amorphous Ta50N32O18 with one Ta atom replaced by Ir, averaged over sites | RPBE on r2SCAN geometries (remark: not checked against measurements; a learned potential made the glass) | E_sub (vs. bulk Ir and bulk Ta) 1.40 eV
unsupported orthorhombic SnO2(100) film (α-PbO2 type, Pbcn, 6 cation layers), hkl relative to a 4.7 Å × 5.7 Å × 5.2 Å cell, unpassivated | one-shot HSE06 on r2SCAN+rVV10 orbitals and geometries (remark: not checked against measurements) | surface formation energy (mean of both faces) 1.8 J/m² | energy relative to bulk rutile (P42/mnm) 620.3 meV per cation | E_rel of the parent bulk (ref. bulk rutile, P42/mnm) 59.5 meV per cation
substrate-free HfO2 film 5 cation layers thick, cut parallel to the (111) plane of the monoclinic P21/c crystal, HF adsorbed on both faces, 4 per 49 Å² on each | r2SCAN+rVV10 (remark: not checked against measurements) | cation interlayer relaxation Δd_1,2 vs. bulk (counted from the surface inward, top and bottom averaged) 0.0 % | cation interlayer relaxation Δd_2,3 vs. bulk (counted from the surface inward, top and bottom averaged) 0.2 %
YCo2B2 (space group I4/mmm), r2SCAN structure | HSE06 + Boltzmann transport with a constant relaxation time (remark: the same calculation in r2SCAN missed its lab check on Hall coefficients for a constant mean free path) | ordinary Hall coefficient R0 at 295 K in a weak field parallel to a (negative for electron-like carriers) 2.11 ×10⁻¹⁰ m³/C | weak-field ordinary Hall constant at 295 K for a c-axis field (positive if hole-like) 1.74 ×10⁻¹⁰ m³/C | direction-averaged initial slope dρ_H/dB of the ordinary Hall resistivity at 295 K (negative if electron-like) 1.99 ×10⁻¹⁰ m³/C
pristine NiSi(010) in the Pnma setting, where b is the smallest lattice parameter, tricarbonyl(trimethylenemethane)ruthenium adsorbed on a full inhibitor layer of aniline (bound by aniline → C6H6N* + H*; 2.7 per nm²), less one molecule per cell,, 1.13 nm² slab cell, gas phase at 10 Pa | transition-state theory on optB88-vdW//r2SCAN+rVV10 (remark: not checked against measurements; the slab has a lower form; with estimated vibrations) | log10 θ_mol,eq (fractional, non-reactive) at 250 °C -4.7
OsSi (space group Pm-3m), interstitial Si | PBEsol + defect scattering theory (remark: not checked against measurements; a host atom left its site as it relaxed; spin-orbit coupling would change it; may not be converged with the cell's size) | dρ_0/dc (c → 0) 15.3 μΩ cm per at.%
4H-SiC (space group P63mc), C on Si's site next to F on C's site, 4H polytype, charge -1, Cs symmetry, local vibrational mode: the only one, mostly of atoms other than the defect's C and F, in a phonon gap | r2SCAN meta-GGA (remark: its lab check passed, but had no case like this) | harmonic frequency ω 720 cm^-1 | harmonic wavenumber ν̃ with the defect's carbon-12 atom replaced by carbon-13 719 cm^-1
clean CoSi2(111) surface with Si–Co–Si trilayer termination, surface Si atom (bonded to 3 Co and 3 Si, and to C of the adsorbate; level with the adsorbate-free surface's top heavy atom) beside intact adsorbed acetylacetone (enol), θ = 0.91 nm⁻² | r2SCAN ΔSCF on r2SCAN+rVV10 geometries (remark: its lab check passed, but had no case like this) | Si 2p3/2 BE (vs. EF, one-point calibration to experiment) 99.28 eV | XPS chemical shift of Si 2p3/2 from the substrate component -0.11 eV | initial-state component of the Si 2p3/2 binding energy shift with respect to the substrate line 0.01 eV | ΔBE_final(Si 2p3/2) vs. substrate peak -0.12 eV
amorphous Si3N4 surface with 4.3 NH2 nm⁻² and 4.3 NH nm⁻², reaction N-H* + SiMe2(nOct)(NMe2) → N-SiMe2(nOct)* + HNMe2 (SiMe2(nOct)(NMe2) = (dimethylamino)dimethyl(octyl)silane), 2.33 nm² of surface per supercell | ωB97M-V//r2SCAN+rVV10 (remark: not checked against measurements; its edge-sharing tetrahedra may be unusually reactive; one patch of a glass that a learned potential made; the slab has a lower form) | reaction energy from the separated reactants to the adsorbed products -1.57 eV | reaction energy to the fully separated products, referenced to the separated reactants -0.95 eV | energy of desorption of the volatile product 0.62 eV
bare TiN(100), C atom (bonded to H and 2 C, and to Ti of the surface; C-C 1.48 Å, C-surface Ti 2.26 Å) of intact adsorbed pyridine, coverage 0.86 per nm² | RPBE ΔSCF on r2SCAN+rVV10 geometries (remark: not checked against measurements) | core-level C 1s binding-energy shift (relative to C bonded to H and 2 C in gaseous pyridine, 1.39 and 1.39 Å from its heavy neighbours, after adding the adsorbate-free surface's work function) -4.42 eV
reaction of HF with In(OH)2(H2O)–AsH2 (model compound for InAs) that cleaves the In–As linkage in aqueous solution, 1 M etchant, 3 more waters treated explicitly, bond from the metal to the incoming group forms first | r2SCAN-D4/SMD//B3LYP-D4 (remark: this method missed its lab check; the metal has fewer neighbors than in many solids, so may react far more easily than its film; the metal may hold too few waters; ωB97M-V's barriers on metals are below measured ones) | Gibbs free energy barrier at 25 °C (largest rise from the reactants or any preceding minimum, including off-path minima) 87.4 kJ mol⁻¹ | lg(k/s⁻¹) per bond from Eyring theory at 25 °C and c(etchant) = 1 mol/L -2.5
PtAl (space group P213), free-standing 0.87 nm diameter [100] nanowire, 20 atoms per repeat, as Al10Pt10, 300 K, current along the wire, by projection on atomic spheres | r2SCAN meta-GGA | relative contribution of under-coordinated atoms to the ballistic conductance 87.0 %
amorphous InGaZnO_x (In/Ga/Zn molar ratio 4/2/3), O atom (bonded to 3 In; 3.09 Å from the defect) at interstitial H (charge -1; as H on metal; nearest metals In at 1.8 Å, Ga at 2.3 Å, Ga at 2.7 Å, Zn at 2.8 Å and Zn at 3.0 Å) | r2SCAN meta-GGA (remark: not checked against measurements; a learned potential made the glass; usually not the lowest form at this charge; without the cell's charged background, about 0.2 eV higher per unit of positive charge; with the core hole its sign may differ) | O 1s binding energy shift without final-state effects, relative to the O average in the defect-free film -0.35 eV | initial-state O 1s core-level shift (CLS) from the same atom's binding energy in the pristine structure 0.02 eV
CF2 adsorption complex on OH-covered amorphous InGaZnO4, with 6.9 OH groups/nm², molecularly adsorbed at 0.86 per nm² | HSE06-D3//r2SCAN+rVV10 (remark: not checked against measurements; one small patch, and a learned potential made the glass; the surface is metastable, as it has a lower form; a bond of the surface opens) | adsorption energy E_ads (negative = exothermic) -2.45 eV
bare AlN(10-10), surface N atom (bonded to H and 3 Al; level with the adsorbate-free surface's top heavy atom) beside reacted HBr (split into Br (on Al) and H (on N)), coverage 1.08 per nm² | HSE06 ΔSCF on r2SCAN+rVV10 geometries (remark: its lab check passed, but had no case like this; other products may be lower) | N 1s core ionization energy (relative to the vacuum level of the surface with no adsorbate, calibrated using one experimental peak) 402.23 eV | XPS chemical shift of N 1s from the substrate component 1.10 eV
originally adsorbate-free Si(100) with buckled dimer rows in p(2×2) order, with 3.4 H nm⁻² added by adsorption, removal of one surface atom as SiH4(g), periodic surface cell, 1.18 nm² in area | HSE06//r2SCAN+rVV10 (remark: not checked against measurements; an upper bound) | energy required for removal at the least strongly held site found, any ligands being taken from the surface 5.88 eV
IrI* → Ir* + I* on the Al,Ir-terminated (110) face of IrAl | RPBE//rev-vdW-DF2 (remark: this method puts whole depositions too far uphill) | ΔE_rxn (species adsorbed separately) 0.36 eV
0.5 ML O(3-fold hollow)/Mo(110)-(2×1), surface Mo atom (bonded to O, H and 10 Mo; 1.2 Å below the adsorbate-free surface's top heavy atom; one of 2 alike) beside the adsorbed product of the step H2 → H* + H* (H2 dissociates at a bond to H), θ = 0.89 nm⁻² | r2SCAN+rVV10 (remark: the product may have lower forms) | Mo–O bond length 2.04 angstrom | Mo–H bond length 2.07 angstrom | shortest Mo–Mo bond length 2.61 angstrom | largest bond length d(Mo–Mo) 3.20 angstrom
reaction Al(CH3CH(CH3)O)(CH3)2* → Al(CH3CH(CH3)O)(CH3)* + CH3* on Al-terminated γ-TiAl(110) | harmonic transition-state theory on optB88-vdW//rev-vdW-DF2 (remark: the same calculation in rev-vdW-DF2 missed its lab check on barriers) | base-10 logarithm of the forward reaction rate constant in s⁻¹ at 200 °C 12.6 | base-10 logarithm of the forward reaction rate constant in s⁻¹ at 300 °C 12.6 | base-10 logarithm of the forward reaction rate constant in s⁻¹ at 400 °C 12.6 | log10 of the reverse rate coefficient in s⁻¹ per surface site at 300 °C, for unit coverages of the reacting species 11.4 | log10 of the reaction probability per gas-surface collision at 300 °C 0.0
Au (space group Fm-3m), Pt on Au's site at the top of the slip by 1/6[11-2] on (111) | r2SCAN meta-GGA (remark: not checked against measurements) | E_seg at the site nearest the fault plane, negative for binding 0.060 eV | minimum segregation energy among sites near the fault, negative if attractive 0.005 eV | change in fault energy per 1% of sites, estimated for a dilute random solid solution 2.6 mJ/m²
Si-terminated C49-TiSi2(021) slab (cell edges a < c < b) with adsorbed SiI3CH3 | r2SCAN+rVV10//rev-vdW-DF2 (remark: the same calculation in rev-vdW-DF2 missed its lab check on binding energies) | G_ads (harmonic), 10 Pa, 200 °C 0.82 eV | G_ads (harmonic), 10 Pa, 300 °C 1.09 eV | G_ads (harmonic), 10 Pa, 400 °C 1.35 eV
Si–O bond-breaking reaction of the SiO2 model cluster Si(OH)3-OSiH3 with HF and H3PO4 in water, associative reaction path, 1 M etchant as a preformed complex, 3 added explicit waters | ωB97M-V/SMD//B3LYP-D4 (remark: this method missed its lab check) | ΔG of the reactant complex vs. separated reactants (25 °C) 18.7 kJ mol⁻¹ | relative Gibbs energy of TS1 (Si-F formation, 25 °C, separated reactants taken as zero) 52.0 kJ mol⁻¹ | relative Gibbs energy of intermediate 1 (adduct, 25 °C, separated reactants = 0) 33.7 kJ mol⁻¹ | G(INT2, adduct) − G(separated reactants) at 25 °C 43.2 kJ mol⁻¹ | free energy of the product complex with respect to the isolated reactants at 25 °C 25.0 kJ mol⁻¹
HfO2 on GaAs(110), Ga atom (bonded to 1 H at 1.56 Å and 3 As at 2.47 to 2.48 Å; 1.0 Å into the GaAs from the interface) in a stack | HSE06 ΔSCF (remark: atoms' shifts narrowly missed their lab check; one small model of the interface) | Ga 2p binding energy shift relative to the average inside the GaAs layer -0.49 eV
HF2⁻ attack on a GeHF2-SiH3 cluster representing SiGe with Ge–Si bond rupture in aqueous medium, 1 M etchant, 3 more waters treated explicitly, associative channel, distinct from the lowest-lying path found | ωB97M-V/C-PCM//B3LYP-D4 (remark: this method missed its lab check; rough, as a constrained structure stands in for a saddle; ωB97M-V's barriers for Ge and SiGe are far above those from measured etch rates) | overall free-energy barrier ΔG‡ (25 °C, largest climb from the reactants or any earlier minimum) 147.4 kJ mol⁻¹
bulk GaAs (F-43m) in which 3.7% of the arsenic sites are occupied by selenium (impurity density 8.1×10²⁰ cm⁻³), periodically repeated neutral dopants, lattice constants fixed at the undoped r2SCAN values, no SOC | TASK on r2SCAN geometries (remark: not checked against measurements) | height of the Fermi level above the conduction band bottom for rigid-band doping of the pure crystal to the same free-electron density 0.693 eV | rigid-band density of states at the Fermi level of the undoped host at the same electron concentration 3.7e+21 per eV per cm³
SiCl4* → SiCl3* + Cl* on W(110) | harmonic transition-state theory on RPBE//rev-vdW-DF2 (remark: the saddle is mainly another motion than the bond's breaking; the reactant is unbound in this method, so this means little) | base-10 logarithm of the forward reaction rate constant in s⁻¹ at 200 °C 10.9 | base-10 logarithm of the forward reaction rate constant in s⁻¹ at 300 °C 11.2 | base-10 logarithm of the forward reaction rate constant in s⁻¹ at 400 °C 11.4
Ga-doped monoclinic Hf0.5Zr0.5O2 (P21/c) with Ga on 6.25% of cation sites and charge-compensating vacancies on 1.56% of O sites, Hf15Zr15Ga2O63 SQS supercell, one configuration, matched to the polar phase's (111) plane at +3% biaxial strain, own lowest-energy orientation | r2SCAN+rVV10 (remark: not checked against measurements) | direction-averaged clamped-strain static permittivity 21.2 | static ε^S33 in the film frame, long axis at ~55° and twofold axis at ~55° to the film normal, normal within the obtuse monoclinic angle 20.8 | direction-averaged optical permittivity 4.79 | smallest principal static relative permittivity, strain-clamped 18.5 | intermediate principal clamped static permittivity ε^S 20.4 | largest principal static dielectric constant at fixed strain 24.7
diffusion of the Si self-interstitial along the (211) twin boundary in C11b MoSi2 | r2SCAN meta-GGA (remark: not checked against measurements) | segregation energy of the defect from the MoSi2 lattice interior (negative = trapped at the boundary) -3.97 eV
transition state of the gas-phase reaction MoH2Cp2 + SiF(OSiH3)3 → MoHCp2F + SiH(OSiH3)3, singlet path; second reactant: a molecular model of a fluoride; surface modeled: silica | ωB97X-D3(BJ) | r_Si–H (forming bond) 1.51 angstrom | MBO(Si···H) for the bond being formed 0.77
amorphous InGaZnO_x (In/Ga/Zn molar ratio 1/3/6), In atom (with a share of the trapped electrons; neighbours O at 2.16, 2.18, 2.24 and 2.43 Å; nearest metal Zn at 2.60 Å; 5.08 Å from the defect) at interstitial H (charge -1; as a hydroxyl; nearest metals Zn at 2.4 Å, Ga at 2.4 Å, Zn at 2.6 Å, Ga at 2.9 Å and Zn at 3.2 Å) | r2SCAN ΔSCF (remark: not checked against measurements; a learned potential made the glass; it may ionize in a larger cell; metals trap two of the electrons, and in HSE06 such forms are almost never as stable as charge +1; without the cell's charged background, about 0.2 eV higher per unit of positive charge) | core-electron binding energy shift ΔCEBE of In 3d from the In mean in the defect-free film -0.67 eV
initial complex formed between IrCl(CO)2 and HCl in the gas phase before the oxidative-addition step that yields IrHCl2(CO)2, spin-zero state | r2SCAN-D4//ωB97X-D3(BJ) (remark: not checked against measurements) | relative enthalpy ΔH at 298 K (isolated reactants taken as zero) -68.9 kJ mol⁻¹
an O vacancy near the interface of amorphous Al2O3 on bixbyite In2O3(001), 2.5 Å into the bixbyite In2O3 from interface 2, total charge +1, reaction: H in the O vacancy → the vacancy + H on a nearby anion | HISS + transition-state theory with a kT/h prefactor (remark: one path at one site in one model; the products have a lower arrangement; not checked against measurements) | log10 of the reverse-reaction rate per second with zero-point vibrational energy correction, 125 °C 5.1 | log10 of the reverse-reaction rate per second with zero-point vibrational energy correction, 400 °C 8.5